Simulation summary

Within r2SCAN+rVV10, cubic Rb$_{3}$AsSe$_{16}$ (space group Fd$\bar{3}$, No. 203) is found to have a bulk modulus of 20 GPa. Within r2SCAN meta-GGA, monoclinic Na$_{2}$BeGeO$_{4}$ (space group P2$_{1}$/c, No. 14) is found to have a bulk modulus of 84 GPa. AgCd2AlS4 (space group I-42m) was studied in r2SCAN meta-GGA, where its bulk modulus equals 64 GPa. Within r2SCAN+rVV10, triclinic C$_{9}$H$_{9}$Cl$_{2}$NO (space group P$\bar{1}$, No. 2) is found to have a bulk modulus of 12 GPa. Within r2SCAN meta-GGA, Y3MoB7 (space group Cmcm) is found to have a bulk modulus of 172 GPa. Within r2SCAN meta-GGA, rhombohedral Ba$_{4}$Zn$_{3}$ (space group R$\bar{3}$m, No. 166) is found to have a bulk modulus of 17 GPa. Within r2SCAN meta-GGA, LaPt6B2 (space group P6/mmm) is found to have a bulk modulus of 183 GPa. Within r2SCAN+rVV10, CsAlSbH (space group R3m) is found to have a bulk modulus of 29 GPa. antiperovskite Co$_{3}$ZnN was studied in r2SCAN meta-GGA, where its bulk modulus equals 218 GPa. orthorhombic Au$_{2}$InGe (space group Pmmn, No. 59) was studied in r2SCAN meta-GGA, where its bulk modulus equals 94 GPa. Within r2SCAN meta-GGA, orthorhombic La$_{3}$Mg$_{4}$In$_{4}$ (space group Immm, No. 71) is found to have a bulk modulus of 50 GPa. triclinic PaBr$_{11}$ (space group P$\bar{1}$, No. 2) was studied in r2SCAN+rVV10, where its bulk modulus equals 12 GPa.